First-principles data

- Mo(321) with adsorbed MoO(CH3)Cl3: rev-vdW-DF2 (remark: some starts fell apart, so it may be short-lived) net Bader charge on the adsorbate -1.99 e, work function change on adsorption (one adsorbate per 1.11 nm²) 0.25 eV, highest harmonic wavenumber of the adsorbate 3034 cm-1
- F_O in amorphous In-Ga-Zn-O (In:Ga:Zn = 5:1:3), O site, d(O–Zn) = 1.90, 2.10 Å and d(O–In) = 2.11, 2.15 Å in the defect-free cell, EF = E_CBM, chemical potentials from ½F2 and ½O2: DFT-r2SCAN (remark: a learned potential made the glass; not checked against measurements; one site in one model) formation energy (charge +1) -1.36 eV
- stack of 3 H-MoTe2 monolayers arranged as AbA BaB AbA, stacking order: bottom → top, anions: uppercase: DFT (LDA) (remark: not checked against measurements; the LDA lacks long-range dispersion) interlayer binding energy (per interface) 15.59 meV/Å²
- gaseous MoCp2Me, name: bis(cyclopentadienyl)(methyl)molybdenum: B2GP-PLYP-D3(BJ)//ωB97X-D3(BJ) (remark: not checked against measurements; a ground state's spin is unsure) adiabatic ionization energy 5.86 eV
- surface vacancy in fcc Al(111), ideal truncation of the bulk crystal: r²SCAN + transition-state theory with r²SCAN vibrations (remark: this method missed its lab check on pure metals' adatoms) log10 of the defect's own diffusion coefficient in cm²/s at 300 °C -7.2, log10 of the surface mass-transport diffusivity δD in cm³/s at 100 °C -26.1, log10 of the surface mass-transport diffusivity δD in cm³/s at 300 °C -20.3, log10 of the surface mass-transport diffusivity δD in cm³/s at 400 °C -18.6
- gas-phase reaction InMe → In + Me: PBE0-D3(BJ) In-C distance to the leaving ligand in the reactant 2.235 Å, total Wiberg-Mayer bond order to the leaving ligand 0.88, relaxed force constant of the bond that breaks 143 N/m, Bader charge on the leaving ligand in the reactant -0.51 e, electronic dissociation energy to unrelaxed fragments 271 kJ/mol
- amorphous InGaZnO4 bearing 6.9 OH groups per square nanometer, Si atom (bonded to 2 H and 2 Cl, and to O of the surface) of intact adsorbed SiH2Cl2, surface coverage 0.86 nm⁻²: HSE06 ΔSCF on r²SCAN+rVV10 geometries (remark: not checked against measurements; one small patch, and a learned potential made the glass; the surface is metastable, as it has a lower form; at best metastable, as a reacted form is lower) core-level Si 2p3/2 binding-energy shift (relative to Si bonded to 2 H and 2 Cl in gaseous SiH2Cl2) -1.66 eV
- shorted thin-film capacitor of wurtzite-structured Al0.67Sc0.33N(0001) with Si-terminated NiSi2(111) as top and bottom electrodes, 8 cation planes thick, ordered alloy with zigzag chains of the rarer cation, fluorite-type NiSi2 strained to fit the film, abrupt single-domain model, planes counted from the interface that the polarization points away from: r²SCAN+rVV10 (remark: not checked against measurements) mean cation Bader charge in cation plane 7 2.23 e, mean cation Bader charge in cation plane 8 2.16 e
- TiSi2 (space group Cmcm), W-on-Ti substitution: RPBE + defect scattering theory (remark: not checked against measurements) residual resistivity in the dilute limit (averaged over directions) 22.2 μΩ cm per at.%
- bare anatase TiO2 (101) slab, etch step Cl2(g) → Cl (on 1 O) + Cl (on 1 Ti) (Cl2 breaking its Cl-Cl bond), 1.16 nm² slab cell: transition-state theory on rev-vdW-DF2//r²SCAN+rVV10 (remark: not checked against measurements) log10 of the rate of crossing the barrier in s⁻¹ (from the gas at 1 Torr, per free site, 25 °C) -5.6, log10 of the rate of crossing the barrier in s⁻¹ (from the gas at 1 Torr, per free site, 250 °C) -2.2, log10 of the rate of crossing the barrier in s⁻¹ (from the gas at 1 Torr, per free site, 600 °C) -0.3, log10 of the rate constant of crossing the barrier in s⁻¹ (from the adsorbed state, 25 °C) -1.3, log10 of the rate constant of crossing the barrier in s⁻¹ (from the adsorbed state, 250 °C) 4.4, log10 of the rate constant of crossing the barrier in s⁻¹ (from the adsorbed state, 600 °C) 7.4
- the reactant complex of the gas-phase abstraction Ru(cymene)(chd) + H → Ru(cyclo[C(CH(CH2)(CH3))CHCHC(CH3)CHCH])(chd) + H2, doublet; chd: 1,3-cyclohexadiene, cymene: p-cymene: PW6B95-D3(BJ)//ωB97X-D3(BJ) (remark: not checked against measurements) enthalpy at 298 K relative to the separated reactants -76.4 kJ/mol
- gas-phase dissociative electron attachment e⁻ + Nb(NtBu)H3 → Nb(NtBu)H2⁻ + H: PBE0-D3(BJ)//ωB97X-D3(BJ) (remark: not checked against measurements) thermochemical threshold energy at 0 K 1.85 eV